TiMoN<sub>2</sub> [P6<sub>3</sub>/mmc] (temperature: 300) was studied in r²SCAN, where its share of the heat-carrying phonons' scattering that is by four-phonon collisions at 300 K by the Boltzmann equation in r2SCAN equals 10.5 % and its free path beyond which half of the heat is carried at 300 K by the Boltzmann equation in r2SCAN equals 12.9 nm.

Within r²SCAN, ZrTiIr [I4mm] is found to have a density of 10.60 g/cm³, an energy above competing phases of 167 meV/atom, a cohesive energy of 6.50 eV/atom and a states at Fermi level of 0.46 per eV per atom.

In<sub>3</sub>GaN<sub>4</sub> [Cm] was studied in r2SCAN with independent particles and HSE06's gap, at long wavelengths, where its long-wave birefringence by independent particles equals 0.030 and its long-wave refractive index by independent particles equals 2.58.

CuIn<sub>2</sub>AsTe<sub>2</sub> [I-4m2] was studied in Boltzmann equation in r2SCAN+rVV10, where its share of the lattice thermal conductivity that is tunnelling between modes at 300 K by the Boltzmann equation in r2SCAN equals 0.90 %, its ratio of the best direction's lattice thermal conductivity to the worst's at 300 K by the Boltzmann equation in r2SCAN equals 1.50, its lattice thermal conductivity in its worst direction at 300 K by the Boltzmann equation in r2SCAN equals 6.48 W/(m K), its mean width of the phonons, as a share of their frequency, at 300 K by the Boltzmann equation in r2SCAN equals 1.36 % and its mean lattice thermal conductivity in r2SCAN with dispersion forces at 300 K equals 8.7 W/(m K).

MgZnO<sub>2</sub> [P3m1] was studied in HSE, where its net magnetic moment equals 0.00 μB per atom.

The (01-1) surface of La7Nb3W4O30 [P-1] was studied in r²SCAN, where its surface energy equals 0.52 J/m².

Within AMSET without the carriers' screening of phonons (r2SCAN's bands fitted to HSE06's, with spin-orbit coupling), MgCd<sub>2</sub>ZnO<sub>4</sub> [Imma] is found to have a share of polar phonons in the pure crystal's scattering of holes at 900 K of 98 %, a ratio of the best axis's peak power factor with holes at 900 K by AMSET to the worst axis's at that doping of 1.1, a peak power factor with holes at 900 K by AMSET along the best axis of 16.7 μW/(cm K²), a conductivity with 10¹⁹ holes per cm³ at 900 K by AMSET of 3 S/cm and a mobility with 10¹⁹ holes per cm³ at 900 K by AMSET of 2 cm²/(V s).

Within r2SCAN+rVV10, Sc5GeS5 [C2/m] is found to have a bulk modulus of 86 GPa.

In2AlP3 [I-4m2] was studied in a calculation of effective masses (r2SCAN on HSE06's structure, without spin-orbit coupling), where its density-of-states mass of the electrons equals 0.17 mₑ, its density-of-states mass of the holes equals 1.02 mₑ, its mean hole mass equals 0.46 mₑ, its electrons' least distance to the next band, among the states near their edge equals 0.34 eV, its electron mass in the lightest direction equals 0.14 mₑ and its electron mass in the heaviest direction equals 0.27 mₑ.

Within r²SCAN, L12 LaPd<sub>3</sub> [Pm-3m] is found to have a mean linear thermal expansion at 300 K in the full quasi-harmonic approximation by r2SCAN of 16.2 10⁻⁶/K and a share of the positive part of the expansion at 300 K that modes with a negative Grüneisen parameter cancel, by r2SCAN of 0.00 %.

CuInSnSe4 [I-4] was studied in Kwant, on bands from HSE06 with spin-orbit coupling, where its peak forward tunnelling current equals 3.98 log₁₀ of A/cm², its tunnelling resistance at zero bias equals -5.4 log₁₀ of Ω cm² and its tunnelling current at a reverse bias of 0.3 V equals 5.5 log₁₀ of A/cm².

Within HSE, CoIn<sub>6</sub>O<sub>12</sub> [R-3] is found to have a calculated band gap of 0.40 eV.

Within r2SCAN, quasi-harmonic to first order, Mn2VO5 [C2/c] is found to have a mean linear thermal expansion at 300 K by r2SCAN of 6.4 10⁻⁶/K, a mean linear thermal expansion from 300 to 1000 K by r2SCAN of 7.8 10⁻⁶/K, a mean Grüneisen parameter at 300 K by r2SCAN of 0.82 and a thermal pressure coefficient at 300 K by r2SCAN of 2.14 MPa/K.

BiOF [Pbcm] was studied in r²SCAN, where its net magnetic moment equals 0.00 μB per atom.

Within Boltzmann equation in r2SCAN, CuZn<sub>2</sub>AlS<sub>4</sub> [I-42m] is found to have a share of the lattice thermal conductivity that is tunnelling between modes at 300 K by the Boltzmann equation in r2SCAN of 1.31 %, a ratio of the best direction's lattice thermal conductivity to the worst's at 300 K by the Boltzmann equation in r2SCAN of 1.01, a lattice thermal conductivity in its worst direction at 300 K by the Boltzmann equation in r2SCAN of 12.13 W/(m K), a mean width of the phonons, as a share of their frequency, at 300 K by the Boltzmann equation in r2SCAN of 2.39 % and a mean lattice thermal conductivity at 300 K by the Boltzmann equation in r2SCAN of 12.18 W/(m K).

tolovkite (IrSbS) [P2<sub>1</sub>3] was studied in r2SCAN+D4, where its formation energy equals -0.61 eV per atom.